First-principles data

compound, functional, result
cubic ZnSe(110)/orthorhombic LaScO₃(100) interface, r2SCAN+rVV10, work of separation 1.18 J/m2; shortest interatomic distance across the interface 1.95 angstrom; interface dipole Δ 1.33 eV
"Fm-3m ZrN(100) on Fd-3m MgCu2(100), fit 2", r2SCAN+rVV10, work of separation 2.02 J/m2; shortest interatomic distance across the interface 2.23 angstrom; CPD -2.16 eV
F-43m BeTe(100) on P212121 GeF2(100), r2SCAN+rVV10, work of separation 0.857 J/m2; shortest interatomic distance across the interface 1.50 angstrom; interface dipole Δ 1.25 eV
"P42/mnm MgF2(100) on Pnnm PtO2(100), fit 2", r2SCAN+rVV10, work of separation 2.53 J/m2; shortest interatomic distance across the interface 1.99 angstrom; interface dipole Δ -0.458 eV
Fm-3m LiI(100) on I-4 ZnIn2Se4(100), r2SCAN+rVV10, work of separation 0.184 J/m2; shortest interatomic distance across the interface 2.84 angstrom; interface dipole Δ 0.253 eV
F-43m TbNiSb(100) on Pm-3m BaSnO3(100), r2SCAN+rVV10, work of separation 1.91 J/m2; shortest interatomic distance across the interface 1.89 angstrom; interface dipole Δ 0.498 eV
"Fm-3m SrF2(110) on P4mm BaTiO3(100), fit 2", r2SCAN+rVV10, work of separation 1.40 J/m2; shortest interatomic distance across the interface 1.98 angstrom; interface dipole Δ -1.14 eV
W(110) bonded to N-terminated TaN(101̄2) (tungsten carbide type), r2SCAN+rVV10, "work of separation 3.75 J/m2; min(W_sep, 2γ_metal) 3.75 J/m2; contact angle 92.3 °; interfacial spacing d 1.47 angstrom"